Within MACE-MPA-0 (machine-learned potential), As4GeVZn2 (space group I-42m) (remark: not the ground state) is found to have a cell volume per atom of 23.3 Å³/atom.
Pt3Rh (space group Pm-3m) (biaxially strained by +1.2% in the (001) plane) was studied in r2SCAN, where its cell volume per atom equals 15.0 Å³/atom.